Simulation summary

Calculations on the reaction Ni(CH2CHCH2)Cp(g) + 2 SiH3Cl(g) → NiSi(s) + CpH(g) + CH3CHCH2(g) + SiCl2(g) + 2 H2(g) with rev-vdW-DF2 (remark: this method missed its lab check, putting depositions too far uphill) yield a ZPE-uncorrected reaction energy (electronic energies only) of -0.87 eV, a free energy of reaction, ΔGr, at 200 °C and a partial pressure of 1 bar for each gas of -2.13 eV, a free energy of reaction, ΔGr, at 300 °C and a partial pressure of 1 bar for each gas of -2.39 eV and a free energy of reaction, ΔGr, at 400 °C and a partial pressure of 1 bar for each gas of -2.65 eV.

With r2SCAN on r2SCAN+rVV10 geometries, we obtain for reacted MeSO3H (split into CH3O3S (with no bond to the surface) and H (on N)) on TiN(111) with a full NH adlayer extending the nitrogen sublattice (surface coverage 1.08 nm⁻²) (remark: an idealized termination; other products may be lower) a work function Φ of the adsorbate/substrate system of 3.87 eV.

With HSE06 ΔSCF on r2SCAN geometries, we obtain for Ga on a lattice site adjacent to N on a lattice site in diamond-cubic Ge (at the measured lattice, charge 0, atom: Ga with 1 N at 2.18 Å and 3 Ge at 2.48 to 2.49 Å, part of the defect) (remark: such values missed their lab check, which had only other elements; one k-point can split like atoms by about 0.3 eV) a Ga 2p BE shift referenced to the gallium-on-germanium defect with charge -1 of 0.84 eV.

With HSE06 ΔSCF on r2SCAN+rVV10 geometries, we obtain for a surface Al atom (bonded to 3 O, and to I of the adsorbate; 0.4 Å above the adsorbate-free surface's top heavy atom; one of 3 alike) beside intact adsorbed TiI4 on bare (0001) surface of α-Al₂O₃ (surface coverage 0.73 nm⁻²) (remark: its lab check passed, but had no case like this; partly dissociated, with a bond stretched by over 18%; its calibration, in a metal, may not carry over; at best metastable, as a reacted form is lower) a BE(Al 2p3/2) relative to E_vac of the surface prior to adsorption (single-line experimental calibration) of 78.71 eV.